Calculated properties

HSE06 predicts that MgTe₃Zn₂ (Cmc2₁) (remark: doubtful: it includes the strain energy of another functional's geometry) has an energy relative to the composition-weighted average of ZnTe and MgTe in their P63mc forms of 7.107 meV per atom.